Calculated properties

## gaseous TeMeCl⁻, doublet, anion of: chloro(methyl)tellurium
ωB97X-D3(BJ) results
net Hirshfeld charge on the Te atom: -0.24 e
Hirshfeld (stockholder) charge of the coordinated methyl group: -0.15 e
net Hirshfeld charge on the Cl atom: -0.60 e
Te Hirshfeld spin population: 0.74
net Hirshfeld spin population (α − β) on Me: 0.04
Cl Hirshfeld spin population: 0.23

## gaseous Te(NH2)(NEtMe)⁻, doublet, anion of: amido(ethylmethylamido)tellurium
ωB97X-D3(BJ) results
net Hirshfeld charge on the Te atom: -0.17 e
q_Hirshfeld(NH2 ligand): -0.34 e
stockholder (Hirshfeld) charge on the ethyl(methyl)amido ligand: -0.49 e
Te Hirshfeld spin population: 0.51
sum of Hirshfeld atomic spin populations over the amido ligand: 0.24
Hirshfeld spin on the ethylmethylamide ligand: 0.26

## gaseous TeF2, name: tellurium difluoride
ωB97X-D3(BJ) results
net Hirshfeld charge on the Te atom: 0.42 e
Hirshfeld partial charge on each fluorine atom: -0.21 e

## gaseous TeHEt⁻, doublet, in loosely held pieces, anion of: ethylhydridotellurium
ωB97X-D3(BJ) results
net Hirshfeld charge on the Te atom: -0.81 e
Te Hirshfeld spin population: 0.00

## gaseous Te(SMe)2, name: bis(methanethiolato)tellurium
ωB97X-D3(BJ) results
net Hirshfeld charge on the Te atom: 0.13 e
Hirshfeld charge on each methanethiolato ligand: -0.06 e

## gaseous TeH(CF3), name: hydrido(trifluoromethyl)tellurium
ωB97X-D3(BJ) results
net Hirshfeld charge on the Te atom: 0.09 e
net Hirshfeld charge on the H atom: 0.02 e
Hirshfeld charge on the CF₃ group: -0.11 e

## gaseous TeCl(NH2)⁺, doublet, cation of: amidochlorotellurium
ωB97X-D3(BJ) results
net Hirshfeld charge on the Te atom: 0.77 e
net Hirshfeld charge on the Cl atom: 0.06 e
q_Hirshfeld(NH2 ligand): 0.17 e
Te Hirshfeld spin population: 0.65
Cl Hirshfeld spin population: 0.07
sum of Hirshfeld atomic spin populations over the amido ligand: 0.28

## gaseous TeO(OH)⁺, singlet, cation of: hydroxooxotellurium
ωB97X-D3(BJ) results
net Hirshfeld charge on the Te atom: 1.16 e
Hirshfeld charge on the terminal O atom bonded to the central Te: -0.21 e
charge on the hydroxy group from Hirshfeld population analysis: 0.05 e

## gaseous TeH(NMe2), name: (dimethylamido)hydridotellurium
ωB97X-D3(BJ) results
net Hirshfeld charge on the Te atom: 0.13 e
Hirshfeld charge on the terminal H atom bonded to the central Te: -0.01 e
Hirshfeld charge of the dimethylamido group: -0.12 e

## gaseous Te(SiMe3)Cl, name: chloro(trimethylsilyl)tellurium
ωB97X-D3(BJ) results
net Hirshfeld charge on the Te atom: 0.04 e
Hirshfeld charge on the trimethylsilyl ligand: 0.11 e
net Hirshfeld charge on the Cl atom: -0.16 e

## gaseous Te(iPr)F⁻, doublet, anion of: fluoro(isopropyl)tellurium
ωB97X-D3(BJ) results
net Hirshfeld charge on the Te atom: -0.24 e
Hirshfeld charge on the isopropyl group: -0.28 e
net Hirshfeld charge on the F atom: -0.48 e
Te Hirshfeld spin population: 0.74
Hirshfeld spin population on the isopropyl ligand: 0.07
F Hirshfeld spin population: 0.18

## gaseous TeBr(NH2)⁻, doublet, anion of: amidobromotellurium
ωB97X-D3(BJ) results
net Hirshfeld charge on the Te atom: -0.17 e
net Hirshfeld charge on the Br atom: -0.65 e
q_Hirshfeld(NH2 ligand): -0.18 e
Te Hirshfeld spin population: 0.74
Br Hirshfeld spin population: 0.21
sum of Hirshfeld atomic spin populations over the amido ligand: 0.06

## gaseous Te(SiMe3)2, name: bis(trimethylsilyl)tellurium
ωB97X-D3(BJ) results
net Hirshfeld charge on the Te atom: -0.16 e
Hirshfeld charge on each trimethylsilyl ligand: 0.08 e

## gaseous TeS, name: tellurium monosulfide
ωB97X-D3(BJ) results
net Hirshfeld charge on the Te atom: 0.15 e
net Hirshfeld charge on the S atom: -0.15 e
Te Hirshfeld spin population: 1.19
S Hirshfeld spin population: 0.81

## gaseous Te(OMe), name: methoxotellurium
ωB97X-D3(BJ) results
net Hirshfeld charge on the Te atom: 0.13 e
charge on the MeO ligand from Hirshfeld population analysis: -0.13 e
Te Hirshfeld spin population: 0.86
Hirshfeld ρ_spin(OCH₃): 0.14

## gaseous TeF6, name: tellurium hexafluoride
ωB97X-D3(BJ) results
net Hirshfeld charge on the Te atom: 0.93 e
Hirshfeld partial charge on each fluorine atom: -0.15 e

## gaseous TeH(tBu), name: (tert-butyl)hydridotellurium
ωB97X-D3(BJ) results
net Hirshfeld charge on the Te atom: 0.01 e
Hirshfeld charge on the terminal H atom bonded to the central Te: -0.01 e
q_Hirshfeld(tBu): 0.00 e

## gaseous TeCl(SMe)⁻, doublet, anion of: chloro(methanethiolato)tellurium
ωB97X-D3(BJ) results
net Hirshfeld charge on the Te atom: -0.12 e
net Hirshfeld charge on the Cl atom: -0.58 e
Hirshfeld charge on the methanethiolato ligand: -0.30 e
Te Hirshfeld spin population: 0.73
Cl Hirshfeld spin population: 0.10
Hirshfeld spin population on the methanethiolato ligand: 0.17

## gaseous TeCl(OMe)⁺, doublet, cation of: chloro(methoxo)tellurium
ωB97X-D3(BJ) results
net Hirshfeld charge on the Te atom: 0.85 e
net Hirshfeld charge on the Cl atom: 0.07 e
charge on the MeO ligand from Hirshfeld population analysis: 0.08 e
Te Hirshfeld spin population: 0.70
Cl Hirshfeld spin population: 0.10
Hirshfeld ρ_spin(OCH₃): 0.19

## gaseous TeHPh⁺, doublet, cation of: hydrido(phenyl)tellurium
ωB97X-D3(BJ) results
net Hirshfeld charge on the Te atom: 0.59 e
Hirshfeld charge on the terminal H atom bonded to the central Te: 0.06 e
Hirshfeld charge on the phenyl ligand: 0.35 e
Te Hirshfeld spin population: 0.68
Hirshfeld spin population of the monatomic H ligand on the central Te: 0.01
Hirshfeld spin population on the phenyl ligand: 0.31

## gaseous TeMe(NCO), name: (isocyanato)(methyl)tellurium
ωB97X-D3(BJ) results
net Hirshfeld charge on the Te atom: 0.25 e
Hirshfeld (stockholder) charge of the coordinated methyl group: 0.00 e
Hirshfeld charge on the isocyanato ligand: -0.25 e

## gaseous Te(NHMe)2⁺, doublet, cation of: bis(methylamido)tellurium
ωB97X-D3(BJ) results
net Hirshfeld charge on the Te atom: 0.66 e
least positive Hirshfeld charge on one methylamido ligand: 0.11 e
most positive Hirshfeld charge on one methylamido ligand: 0.23 e
Te Hirshfeld spin population: 0.54
lowest Hirshfeld spin population on one methylamido ligand: 0.04
highest Hirshfeld spin population on one methylamido ligand: 0.41

## gaseous TeMeCl⁺, doublet, cation of: chloro(methyl)tellurium
ωB97X-D3(BJ) results
net Hirshfeld charge on the Te atom: 0.76 e
Hirshfeld (stockholder) charge of the coordinated methyl group: 0.17 e
net Hirshfeld charge on the Cl atom: 0.07 e
Te Hirshfeld spin population: 0.81
net Hirshfeld spin population (α − β) on Me: 0.05
Cl Hirshfeld spin population: 0.14

## gaseous Te(OH)(OMe)⁺, doublet, cation of: hydroxo(methoxo)tellurium
ωB97X-D3(BJ) results
net Hirshfeld charge on the Te atom: 0.91 e
charge on the hydroxy group from Hirshfeld population analysis: 0.01 e
charge on the MeO ligand from Hirshfeld population analysis: 0.08 e
Te Hirshfeld spin population: 0.72
Hirshfeld Nα − Nβ for the hydroxo ligand: 0.11
Hirshfeld ρ_spin(OCH₃): 0.17